{"formula": "Cd3Hg2STe4(010) slab", "sg": "P1, #1", "case": "4.5 Å thick layer", "xc": "hybrid DFT (HSE06)", "mean nearest-neighbour (NN) spacing [Å]": 2.649, "distance between the top and bottom atomic planes of the slab [Å]": 3.245, "minimum atomic pair distance r_min [Å]": 2.459}
{"formula": "iron manganese tin nitride (Fe2MnSnN)", "sg": "P4/mmm, #123", "case": "Ga incorporated on the Sn sublattice (GaSn), doped with 25% gallium", "xc": "SOGGA", "maximum site-projected spin moment [μB]": 1.200}
{"formula": "SrPS3", "sg": "P2_1/c, #14", "case": "Sn incorporated on the P sublattice (SnP), doped with 25% tin", "xc": "hybrid DFT (HSE06)", "computed max. energy gap near E_F [eV]": 2.580, "computed energy gap between occupied and unoccupied states [eV]": 0.912, "M_tot per cell [μB]": 1, "maximum site-projected spin moment [μB]": 0.112}
{"formula": "Ti2MnFe", "sg": "P4/mmm", "xc": "DFT (PBEsol)", "lowest optical phonon frequency at Γ (imaginary shown as negative) [cm^-1]": 161.4}